Calculated properties

HSE06 predicts that Mg_{Ga}–Be_{i} in GaN (gallium nitride) has a binding energy Eb (> 0 is attractive) for (Mg_{Ga}–Be_{i}) (q = +1) from Mg_{Ga} (q = -1) + Be_{i} (q = +2) of 1.27 eV.